Relaxed structures from a DFT study of Ge on Ga's site at the As core of the 90° Shockley partial in GaAs (F-43m)

They can include metastable forms and reference structures, such as a clean host or a free molecule. Learned potentials proposed many of the starting structures, and made any amorphous part.

The defect in the dipole's cell (As288Ga287Ge, charge -1), relaxed in r2SCAN:
576
Lattice="19.6274 -19.6999 0.0151 21.968 19.6999 -0.0305 0 0 16.0337" pbc="T T T"
As 20.431 -16.83 0.032
Ga 22.721 -16.003 0.025
As 15.676 -13.538 0.03
As 22.619 -13.547 0.016
Ga 17.996 -12.715 0.026
As 10.982 -10.265 0.034
As 17.965 -10.253 0.016
Ga 13.313 -9.421 0.01
Ga 20.284 -9.437 0.01
As 20.317 -6.977 0.005
Ga 29.463 -6.246 -0.001
Ga 8.595 -6.119 0.026
Ga 15.7 -6.14 0.004
As 8.505 -3.662 0.027
As 36.178 -3.734 0.02
Ga 3.81 -2.868 0.028
Ga 18.187 -2.867 -0.004
As 18.532 -0.422 -0.005
As 38.144 -0.43 0.031
Ga 35.791 0.346 0.044
Ga 1.114 0.412 0.046
As 35.435 2.816 0.022
Ga 37.74 3.701 0.016
Ga 16.642 3.757 -0.006
As 30.604 6.095 0.025
As 16.71 6.193 -0.002
As 23.583 6.162 -0.009
Ga 32.945 6.939 0.02
Ga 19.002 7.002 -0.009
Ga 25.915 6.972 -0.004
As 19.018 9.45 -0.003
As 25.947 9.434 -0.002
Ga 14.424 10.22 0.013
Ga 21.317 10.271 -0.007
Ga 28.274 10.257 0.012
As 14.389 12.656 0.048
As 21.276 12.724 -0.005
As 28.247 12.722 0.001
Ga 16.658 13.519 0
Ga 23.58 13.544 -0.005
As 23.473 15.998 -0.007
Ga 18.814 16.815 0.005
Ga 31.75 -3.04 0.118
As 3.456 -0.417 0.095
Ga 7.914 0.396 0.066
Ga 30.596 3.606 0.062
Ga 13.888 0.622 0.269
As 32.224 -0.706 0.458
Ga 11.646 0.611 1.307
As 12.24 -3.57 1.857
As 28.732 -0.486 1.931
As 34.447 -0.441 1.948
Ga 24.328 0.422 1.918
As 10.973 2.933 1.898
Ga 8.704 7.01 1.944
As 16.981 -16.824 2.038
Ga 19.283 -15.991 2.038
As 19.169 -13.537 2.026
As 26.047 -13.509 1.991
Ga 14.469 -12.756 2.037
Ga 21.474 -12.719 2.019
As 14.465 -10.27 2.022
As 21.434 -10.264 2.011
As 28.304 -10.26 1.982
Ga 30.614 -9.503 1.991
Ga 9.818 -9.394 2.037
Ga 16.798 -9.436 2.023
Ga 23.735 -9.438 2.006
As 30.6 -7.08 1.99
As 16.836 -6.967 2.023
As 23.756 -6.987 2.001
As 9.828 -6.901 2.025
Ga 19.172 -6.153 2.011
Ga 26.06 -6.182 1.991
Ga 12.177 -6.052 1.95
As 5.026 -3.671 2.039
As 19.301 -3.692 2.012
As 26.144 -3.727 1.985
Ga 21.638 -2.857 1.992
Ga 28.446 -2.942 1.982
Ga 14.682 -2.808 1.979
Ga 35.037 -2.839 2.007
As 21.969 -0.409 1.975
Ga 17.498 0.414 2.024
Ga 39.287 0.421 2.015
As 4.241 2.869 2.013
As 17.717 2.873 1.998
As 24.638 2.87 1.975
Ga 34.171 3.52 2.038
Ga 20.019 3.704 1.995
Ga 27.015 3.659 1.981
Ga 6.495 3.751 1.968
Ga 13.214 3.824 1.967
As 34.107 6.042 2.02
As 27.091 6.132 1.992
As 13.271 6.242 1.995
As 20.126 6.161 1.995
Ga 29.441 6.936 2.034
Ga 15.574 6.995 2.002
Ga 22.436 6.99 1.995
As 15.577 9.431 2.012
As 22.47 9.448 1.998
As 29.463 9.426 2.016
Ga 17.864 10.26 2
Ga 24.786 10.272 2.001
As 17.822 12.709 1.997
As 24.759 12.732 2.002
Ga 20.11 13.534 2
Ga 27.078 13.568 2.008
As 20 15.985 1.995
Ga 22.282 16.816 1.995
As 21.975 19.273 2.009
Ga 32.877 -6.257 2.085
Ga 7.346 -2.794 2.074
As 15.21 -0.398 2.058
Ga 4.657 0.421 2.081
As 31.716 2.728 2.097
As 32.827 -3.833 2.15
As 7.04 -0.339 2.212
Ga 31.023 0.332 2.283
As 11.756 -0.361 3.635
Ge 35.919 0.348 3.83
Ga 11.191 -2.75 3.918
Ga 27.632 0.394 3.895
Ga 9.861 3.803 3.928
As 9.85 6.235 3.94
As 20.442 -16.825 4.042
Ga 22.734 -15.998 4.036
As 15.687 -13.546 4.036
As 22.621 -13.546 4.023
Ga 18.005 -12.718 4.03
Ga 24.911 -12.723 4.01
As 10.981 -10.268 4.035
As 17.971 -10.259 4.022
As 24.864 -10.277 4.006
Ga 27.159 -9.478 3.991
Ga 13.303 -9.391 4.014
Ga 20.289 -9.441 4.015
As 20.322 -6.983 4.011
As 27.154 -7.045 3.993
As 13.321 -6.9 3.99
Ga 29.463 -6.327 3.991
Ga 22.633 -6.154 4.003
Ga 15.677 -6.109 4.024
Ga 8.672 -6.003 4.035
As 29.456 -3.916 3.971
As 22.749 -3.699 3.996
As 36.225 -3.711 3.98
As 15.774 -3.642 4.03
As 8.7 -3.496 4.04
Ga 3.785 -2.879 4.033
Ga 25.063 -2.879 3.986
Ga 18.156 -2.847 4.013
As 3.457 -0.422 4.035
As 25.332 -0.426 3.967
Ga 1.141 0.421 4.023
Ga 14.055 0.398 4.045
Ga 20.865 0.424 4.01
As 28.151 2.818 4.007
As 14.287 2.872 3.954
As 21.153 2.876 3.994
As 7.577 2.997 3.997
Ga 16.58 3.689 3.995
Ga 23.487 3.703 3.983
Ga 37.779 3.695 4.017
As 16.681 6.145 4.002
As 23.596 6.166 3.992
Ga 32.944 6.936 4.014
Ga 12.14 7.024 3.997
Ga 18.979 6.972 3.998
Ga 25.928 6.986 3.992
As 19.006 9.426 3.998
As 12.132 9.451 3.998
As 25.969 9.456 3.999
Ga 14.438 10.22 4.021
Ga 21.306 10.256 4.002
Ga 28.301 10.298 4.01
As 14.419 12.652 4.046
As 21.268 12.711 4.003
As 28.306 12.783 4.006
Ga 16.68 13.534 3.998
Ga 23.571 13.533 4.004
As 23.456 15.987 4.003
Ga 18.872 16.816 4.012
As 18.518 -0.404 4.068
As 38.304 -0.418 4.084
As 35.463 2.828 4.053
Ga 30.584 3.582 4.09
As 30.601 6.079 4.06
Ga 31.675 -3.039 4.169
Ga 8.076 0.608 4.298
As 31.19 -0.632 4.655
Ga 10.313 0.6 5.333
As 28.889 -0.616 5.726
As 34.876 -0.438 5.912
As 10.944 2.924 5.908
As 19.172 -13.533 6.039
As 26.048 -13.503 6.029
Ga 14.513 -12.703 6.035
Ga 21.477 -12.718 6.03
As 21.434 -10.263 6.022
As 28.312 -10.256 5.995
As 14.484 -10.235 6.016
Ga 30.613 -9.472 6.017
Ga 9.817 -9.396 6.036
Ga 16.815 -9.423 6.023
Ga 23.735 -9.44 6.009
As 16.85 -6.964 6.014
As 23.755 -6.99 6.007
As 30.609 -7.042 6.017
As 9.826 -6.904 6.036
Ga 19.182 -6.151 6.013
Ga 26.061 -6.197 5.999
Ga 12.172 -6.053 6.014
As 26.132 -3.751 5.994
As 5 -3.701 6.029
As 19.308 -3.696 6.005
As 12.226 -3.565 6.01
Ga 28.434 -3.013 5.954
Ga 21.642 -2.863 6.001
Ga 35.104 -2.918 5.99
Ga 7.307 -2.813 6.024
As 21.97 -0.415 6.008
Ga 24.285 0.439 5.982
As 4.237 2.876 6.03
As 17.695 2.869 6.005
As 24.619 2.883 5.995
Ga 13.234 3.717 5.967
Ga 20.012 3.694 5.995
Ga 26.98 3.697 5.981
Ga 6.501 3.755 6.027
As 13.259 6.166 5.984
As 20.121 6.154 6.001
As 27.078 6.159 6.004
As 34.159 6.153 6.023
Ga 8.712 7.005 5.961
Ga 15.555 6.97 6.006
Ga 22.434 6.979 5.997
Ga 29.426 6.963 6.035
As 15.572 9.413 6.021
As 22.467 9.437 6.004
As 29.457 9.443 6.021
Ga 17.863 10.244 6
Ga 24.783 10.256 6.005
As 17.83 12.693 5.993
As 24.75 12.715 6.006
Ga 20.119 13.527 6.013
Ga 27.066 13.545 6.005
As 20.018 15.98 6.017
Ga 22.301 16.821 6.018
As 22.076 19.287 6.042
As 16.989 -16.816 6.065
Ga 19.292 -15.987 6.053
Ga 32.905 -6.264 6.064
As 32.88 -3.829 6.116
Ga 14.637 -2.779 6.057
As 6.758 -0.402 6.104
Ga 4.479 0.413 6.075
Ga 17.322 0.423 6.066
Ga 39.394 0.446 6.066
As 31.922 2.82 6.117
Ga 34.251 3.688 6.059
As 14.929 -0.329 6.196
Ga 32.6 0.438 6.344
As 10.202 -0.388 7.642
Ga 27.884 0.414 7.844
Ga 10.814 -2.775 7.919
As 25.489 -0.419 7.914
Ga 35.955 0.397 7.921
Ga 9.875 3.771 7.928
Ga 22.734 -15.994 8.048
As 15.684 -13.526 8.047
As 22.63 -13.536 8.035
Ga 18.006 -12.707 8.043
Ga 24.911 -12.677 8.021
As 10.98 -10.252 8.046
As 17.969 -10.247 8.033
As 24.88 -10.234 8.015
Ga 13.313 -9.416 8.024
Ga 20.289 -9.432 8.026
Ga 27.185 -9.434 7.998
As 20.321 -6.973 8.022
As 27.202 -6.987 8.003
As 13.352 -6.943 7.997
Ga 22.638 -6.151 8.012
Ga 29.507 -6.197 8.014
Ga 8.594 -6.117 8.042
Ga 15.699 -6.139 8.021
As 36.227 -3.776 7.996
As 8.503 -3.66 8.044
As 15.826 -3.682 8.012
As 22.757 -3.691 8.006
As 29.566 -3.741 7.996
Ga 18.183 -2.865 8.013
Ga 25.078 -2.861 7.988
As 18.527 -0.421 8.012
As 38.253 -0.432 8.026
Ga 20.845 0.427 7.993
As 35.458 2.832 8.046
As 7.632 2.878 8.008
As 21.139 2.877 8.004
As 28.187 2.854 7.96
As 14.361 3.002 8.004
Ga 23.472 3.71 7.998
Ga 37.769 3.717 8.038
Ga 16.642 3.757 8.009
As 30.604 6.1 8.035
As 9.843 6.205 7.96
As 16.71 6.192 8.011
As 23.581 6.165 8.007
Ga 12.14 6.983 7.985
Ga 19.002 7.003 8.006
Ga 25.913 6.975 8.011
Ga 32.94 6.957 8.024
As 12.134 9.414 7.991
As 25.946 9.436 8.015
As 19.018 9.452 8.01
Ga 14.429 10.215 8.026
Ga 21.319 10.266 8.012
Ga 28.273 10.258 8.026
As 21.281 12.718 8.018
As 28.246 12.723 8.017
Ga 16.686 13.482 7.999
Ga 23.585 13.54 8.017
As 23.481 15.994 8.022
Ga 18.854 16.801 8.017
As 20.447 -16.824 8.061
Ga 3.818 -2.871 8.053
As 3.492 -0.417 8.135
Ga 1.169 0.421 8.105
Ga 7.912 0.396 8.086
Ga 30.596 3.612 8.071
As 14.403 12.653 8.059
Ga 31.88 -3.009 8.177
Ga 13.888 0.621 8.285
As 32.451 -0.618 8.651
Ga 11.646 0.61 9.323
As 34.711 -0.603 9.777
As 12.239 -3.568 9.874
As 28.764 -0.473 9.907
Ga 24.322 0.427 9.931
As 10.973 2.931 9.914
As 19.172 -13.532 10.045
As 26.048 -13.507 10.009
Ga 14.47 -12.745 10.05
Ga 21.478 -12.715 10.036
As 14.464 -10.261 10.037
As 21.438 -10.26 10.027
As 28.306 -10.259 9.999
Ga 30.615 -9.508 10.006
Ga 16.799 -9.433 10.039
Ga 23.74 -9.433 10.021
As 30.603 -7.083 10.005
As 16.836 -6.964 10.039
As 23.765 -6.981 10.014
As 9.828 -6.898 10.041
Ga 19.172 -6.151 10.027
Ga 26.07 -6.173 10.003
Ga 12.177 -6.05 9.967
As 19.298 -3.69 10.028
As 26.16 -3.717 9.992
Ga 35.102 -3.021 10.018
Ga 21.634 -2.855 10.006
Ga 28.466 -2.932 9.993
Ga 14.681 -2.807 9.997
As 21.965 -0.407 9.99
Ga 17.497 0.416 10.043
As 4.246 2.87 10.037
As 17.716 2.874 10.014
As 24.636 2.874 9.99
Ga 34.155 3.568 10.039
Ga 20.018 3.707 10.012
Ga 27.013 3.664 9.996
Ga 6.498 3.753 9.988
Ga 13.214 3.822 9.982
As 27.089 6.136 10.008
As 34.101 6.072 10.022
As 13.272 6.24 10.011
As 20.124 6.165 10.013
Ga 29.438 6.942 10.046
Ga 8.706 7.01 9.96
Ga 15.575 6.99 10.017
Ga 22.435 6.99 10.015
As 15.58 9.425 10.027
As 22.47 9.447 10.02
As 29.462 9.43 10.029
Ga 17.866 10.254 10.019
Ga 24.786 10.27 10.021
As 17.824 12.702 10.021
As 24.761 12.73 10.025
Ga 20.112 13.528 10.022
Ga 27.08 13.565 10.029
As 20.001 15.98 10.025
Ga 22.283 16.816 10.021
As 21.969 19.274 10.039
As 16.988 -16.816 10.064
Ga 19.292 -15.985 10.06
Ga 9.816 -9.39 10.053
Ga 32.889 -6.301 10.105
As 5.028 -3.674 10.064
Ga 7.349 -2.795 10.095
As 15.209 -0.397 10.076
Ga 4.671 0.423 10.119
Ga 39.279 0.429 10.051
As 31.705 2.767 10.123
As 32.852 -3.873 10.204
As 7.049 -0.34 10.239
Ga 31.021 0.382 10.361
As 11.757 -0.361 11.653
Ga 11.192 -2.75 11.936
Ga 27.648 0.392 11.89
Ga 9.862 3.799 11.945
As 22.618 -13.548 12.041
Ga 17.997 -12.72 12.046
Ga 24.909 -12.725 12.028
As 17.968 -10.261 12.038
As 24.861 -10.279 12.023
Ga 27.156 -9.482 12.008
Ga 13.303 -9.388 12.033
Ga 20.286 -9.442 12.031
As 20.321 -6.984 12.025
As 27.15 -7.05 12.008
As 13.321 -6.899 12.007
Ga 29.459 -6.34 12.007
Ga 22.633 -6.155 12.015
Ga 15.677 -6.108 12.041
As 29.449 -3.927 11.981
As 22.748 -3.699 12.005
As 15.774 -3.641 12.048
Ga 25.061 -2.876 11.99
Ga 18.156 -2.846 12.03
As 25.341 -0.424 11.969
As 38.073 -0.429 11.986
Ga 20.867 0.424 12.029
Ga 35.686 0.407 11.965
As 28.149 2.821 12.021
As 14.287 2.872 11.971
As 21.153 2.876 12.011
As 35.412 2.855 12.031
As 7.58 2.995 12.016
Ga 16.581 3.689 12.013
Ga 23.488 3.703 12.001
Ga 37.749 3.695 12.024
As 16.68 6.145 12.021
As 9.848 6.23 11.956
As 23.596 6.165 12.011
Ga 32.94 6.942 12.034
Ga 12.138 7.017 12.013
Ga 18.977 6.974 12.018
Ga 25.929 6.984 12.012
As 12.127 9.441 12.014
As 19.003 9.429 12.023
As 25.97 9.454 12.018
Ga 14.436 10.197 12.039
Ga 21.304 10.257 12.023
Ga 28.302 10.296 12.029
As 21.264 12.712 12.028
As 28.308 12.781 12.025
Ga 16.675 13.501 12.034
Ga 23.567 13.533 12.025
As 23.452 15.987 12.028
Ga 18.834 16.818 12.021
As 20.441 -16.827 12.063
Ga 22.732 -15.999 12.056
As 15.674 -13.545 12.05
As 10.981 -10.264 12.051
Ga 8.674 -6.006 12.055
As 36.211 -3.75 12.058
As 8.703 -3.498 12.06
Ga 3.782 -2.879 12.055
As 3.441 -0.424 12.06
As 18.519 -0.403 12.086
Ga 1.116 0.415 12.057
Ga 14.055 0.398 12.063
Ga 30.57 3.612 12.121
As 30.594 6.098 12.076
As 14.415 12.621 12.072
Ga 31.664 -3.055 12.2
Ga 8.082 0.607 12.321
As 31.138 -0.647 12.641
Ga 10.318 0.6 13.354
As 28.86 -0.64 13.736
As 10.947 2.924 13.927
As 26.043 -13.509 14.045
Ga 21.464 -12.728 14.046
As 21.425 -10.272 14.038
As 28.303 -10.267 14.011
As 14.482 -10.238 14.034
Ga 30.605 -9.488 14.033
Ga 16.812 -9.426 14.04
Ga 23.726 -9.449 14.025
As 30.59 -7.064 14.036
As 16.85 -6.965 14.03
As 23.743 -6.999 14.021
Ga 19.182 -6.152 14.029
Ga 26.048 -6.209 14.013
Ga 12.174 -6.054 14.032
As 26.105 -3.762 14.001
As 5.002 -3.703 14.046
As 19.31 -3.697 14.02
As 12.228 -3.566 14.028
Ga 28.405 -3.042 13.964
Ga 21.646 -2.864 14.015
Ga 35.04 -2.911 14.047
Ga 7.307 -2.814 14.042
As 34.734 -0.455 14.006
As 21.98 -0.416 14.022
Ga 24.3 0.434 13.996
Ga 39.205 0.412 14.03
As 4.237 2.873 14.047
As 17.695 2.869 14.023
As 24.621 2.88 14.012
Ga 13.236 3.718 13.985
Ga 20.013 3.693 14.013
Ga 26.982 3.69 14.004
Ga 6.501 3.752 14.044
As 34.151 6.146 14.039
As 13.258 6.166 14.002
As 20.121 6.153 14.019
As 27.08 6.153 14.023
Ga 8.708 6.997 13.977
Ga 15.555 6.968 14.026
Ga 22.434 6.978 14.016
As 15.57 9.409 14.045
As 22.467 9.436 14.022
As 29.458 9.444 14.041
Ga 17.858 10.247 14.028
Ga 24.783 10.255 14.022
As 17.818 12.696 14.038
As 24.75 12.714 14.024
Ga 20.102 13.54 14.03
Ga 27.066 13.543 14.022
As 19.988 15.996 14.034
Ga 22.274 16.827 14.03
As 21.949 19.285 14.027
As 16.952 -16.827 14.067
Ga 19.266 -16.003 14.062
As 19.156 -13.545 14.054
Ga 14.504 -12.707 14.054
Ga 9.819 -9.401 14.058
As 9.829 -6.908 14.056
Ga 32.885 -6.291 14.079
As 32.839 -3.871 14.141
Ga 14.638 -2.779 14.075
As 6.756 -0.404 14.121
Ga 4.476 0.41 14.091
Ga 17.323 0.423 14.084
As 31.892 2.828 14.125
Ga 34.225 3.68 14.07
Ga 29.426 6.966 14.06
As 14.93 -0.329 14.214
Ga 32.438 0.423 14.371
As 10.204 -0.389 15.66
Ga 10.815 -2.776 15.936
As 25.497 -0.426 15.933
Ga 27.896 0.401 15.879
Ga 9.876 3.771 15.945
Ga 24.899 -12.691 16.037
As 24.863 -10.251 16.032
Ga 27.165 -9.46 16.015
As 27.166 -7.022 16.02
As 13.353 -6.947 16.015
Ga 22.634 -6.155 16.03
As 29.476 -3.815 16.008
As 15.828 -3.684 16.03
As 22.754 -3.694 16.023
Ga 25.075 -2.868 16.009
Ga 20.853 0.424 16.008
As 28.189 2.844 15.981
As 7.633 2.877 16.024
As 21.141 2.874 16.021
As 14.362 3.003 16.022
Ga 23.475 3.706 16.016
As 9.842 6.205 15.977
Ga 12.139 6.984 16.003
As 12.131 9.413 16.01
